Simulation summary

chalcopyrite CdGeAs2 (I-42d) by DFT-r2SCAN → unit-cell parameter a 5.981 angstrom, c lattice constant 11.30 angstrom, mass density 5.504 g/cm³, mean nearest-neighbour distance 2.496 angstrom, minimum interatomic distance 2.446 angstrom; vs measured: a = 5.943 Å, density 5.6 g/cm³ (chalcopyrite, pycnometric)
ZrSiC2 (P3m1) by DFT-r2SCAN → unit-cell parameter a 3.319 angstrom, c lattice constant 11.20 angstrom
ordered Mg0.25Cd0.25Zn0.5S (P3m1), under +1.5% of biaxial strain in the (0001) plane by DFT-PBEsol → unit-cell parameter a 3.970 angstrom, c lattice constant 12.74 angstrom
rocksalt barium telluride by DFT-PBEsol → unit-cell parameter a 6.954 angstrom, mass density 5.234 g/cm³, mean nearest-neighbour distance 3.477 angstrom, minimum interatomic distance 3.477 angstrom; vs measured: a = 7 Å (cF8), density 5.13 g/cm³ (298 K)
wurtzite AlN (P63mc), Sn substituting for Al, 1 in 24 by DFT-r2SCAN → unit-cell parameter a 3.123 angstrom, c lattice constant 5.034 angstrom, mean dopant–neighbour distance over the 4 closest atoms 2.158 angstrom, change in cell volume per atom 2.376 %
ordered Na0.5Li0.5TaO3 (R3), Hf_Ta center (site 2 of 2), 1 in 8 by DFT-PBEsol → unit-cell parameter a 5.360 angstrom, c lattice constant 13.81 angstrom, mean dopant–neighbour distance over the 6 closest atoms 2.059 angstrom, change in cell volume per atom 1.233 %
MgSc2V2Cd (Cmmm) by DFT-PBEsol → unit-cell parameter a 3.791 angstrom, lattice parameter b 13.98 angstrom, c lattice constant 4.208 angstrom, mass density 4.891 g/cm³, mean nearest-neighbour distance 2.741 angstrom, minimum interatomic distance 2.546 angstrom
monoclinic Ga2S3 (Cc), Br substituting for S (site 3 of 3), 1 in 18 by DFT-PBE → unit-cell parameter a 11.54 angstrom, lattice parameter b 6.646 angstrom, c lattice constant 7.156 angstrom, mean dopant–neighbour distance over the 2 closest atoms 2.503 angstrom, change in cell volume per atom 2.972 %